Simulation summary

* InGaZnO4 (amorphous), In atom (bonded to 5 O; to 6 O without the defect; 2.37 Å from the defect) at an O vacancy holding one H (charge -1; as H on metal; the missing O was bonded to 2 Ga and 1 Zn; nearest metals In at 2.0 Å, In at 2.1 Å, In at 2.4 Å, Ga at 2.8 Å and Ga at 3.5 Å): r2SCAN (remark: not checked against measurements; a learned potential made the glass; it may ionize in a larger cell; metals trap two of the electrons, and in HSE06 such forms are almost never as stable as charge +1; without the cell's charged background, about 0.2 eV higher per unit of positive charge; with the core hole its sign may differ) initial-state indium 1s core-electron binding energy minus its mean value in the film without defects 0.26 eV, initial-state contribution to the In 1s binding energy shift, referenced to the same atom with no defect present 0.17 eV
* a-SiO2 (4.1 OH/nm²), reaction O-H* + MoF6 → O-MoF5* + HF at a full inhibitor layer of (dimethylamino)trimethylsilane (bound by SiMe3(NMe2) + H* → SiC3H9* + C2H7N; 2.8 per nm²), 1.45 nm² cell, gas at 10 Pa: transition-state theory on r2SCAN+rVV10 (remark: not checked against measurements; one patch of a glass that a learned potential made; the slab has a lower form; with estimated vibrations) log10 of the forward prefactor in s⁻¹ at 400 °C, with the adsorbed state as the initial state 12.4, log10 of the rate constant from the adsorbed state in s⁻¹ at 400 °C -1.0